Calculated properties

compound; space group; method; result
monoclinic Na2ZrGeTe4; P2/m; r2SCAN+rVV10 shifted to the HSE06 gap; "refractive index at 589 nm (at 3° from a) 2.16; refractive index at 589 nm (along b) 3.05; refractive index at 589 nm (nearly perpendicular to the ab plane) 3.34"
monoclinic CsK2Mn3(P2O7)2Cl; P2/c; r2SCAN+U shifted to the HSE06 gap; "refractive index at 589 nm (nearly perpendicular to the bc plane) 1.62; refractive index at 589 nm (at 10° from c) 1.63; refractive index at 589 nm (along b) 1.65"
rhombohedral Sr3Lu(BO3)3; R-3; r2SCAN shifted to the HSE06 gap; "refractive index at 589 nm (across c) 1.74; refractive index at 589 nm (along c) 1.75"
tetragonal barium diamide; I41/amd; r2SCAN shifted to the HSE06 gap; "refractive index at 589 nm (across c) 1.64; refractive index at 589 nm (along c) 1.65"
monoclinic SrZrSi2O7; C2; r2SCAN shifted to the HSE06 gap; "refractive index at 589 nm (along c) 1.73; refractive index at 589 nm (along b) 1.77; refractive index at 589 nm (perpendicular to the bc plane) 1.78"
hexagonal KZnP; P-6m2; r2SCAN+rVV10 shifted to the HSE06 gap; "refractive index at 589 nm (across c) 3.27; refractive index at 589 nm (along c) 2.25"
monoclinic Rb2LiUS4; P2/m; r2SCAN+rVV10 shifted to the HSE06 gap; "refractive index at 589 nm (at 47° from c) 2.13; refractive index at 589 nm (along b) 2.33; refractive index at 589 nm (at 30° from a) 2.44"
trigonal RbLiZrBr6; P-31c; r2SCAN+rVV10 shifted to the HSE06 gap; "refractive index at 589 nm (across c) 1.90; refractive index at 589 nm (along c) 1.89"
monoclinic Pb3GeO5; P21; r2SCAN shifted to the HSE06 gap; "refractive index at 589 nm (at 27° from c) 2.26; refractive index at 589 nm (along b) 2.33; refractive index at 589 nm (at 30° from a) 2.34"
orthorhombic CsBa2LaBr8; Pmmm; r2SCAN+rVV10 shifted to the HSE06 gap; "refractive index at 589 nm (along a) 1.80; refractive index at 589 nm (along b) 1.82; refractive index at 589 nm (along c) 1.82"
hexagonal disodium diselenide; P-62m; r2SCAN+rVV10 shifted to the HSE06 gap; "refractive index at 589 nm (across c) 1.90; refractive index at 589 nm (along c) 2.97"
skinnerite (Cu3SbS3); -; r2SCAN shifted to the HSE06 gap; "refractive index at 589 nm (at 5° from a) 3.21; refractive index at 589 nm (nearly perpendicular to the ab plane) 3.37; refractive index at 589 nm (along b) 3.50"
monoclinic Li4CoSnO6; C2; r2SCAN+U shifted to the HSE06 gap; "refractive index at 589 nm (perpendicular to the ab plane) 2.18; refractive index at 589 nm (at 3° from a) 2.30; refractive index at 589 nm (along b) 2.31"
orthorhombic C7H8BNO2; P212121; r2SCAN+rVV10 shifted to the HSE06 gap; "refractive index at 589 nm (along a) 1.70; refractive index at 589 nm (along b) 1.79; refractive index at 589 nm (along c) 1.67"
tetragonal Hf3Ni4Bi2Sb2; I-42m; r2SCAN shifted to the HSE06 gap; "refractive index at 589 nm (across c) 5.09; refractive index at 589 nm (along c) 5.08"
tetragonal ZrSnO4; I-4m2; r2SCAN shifted to the HSE06 gap; "refractive index at 589 nm (across c) 1.94; refractive index at 589 nm (along c) 1.96"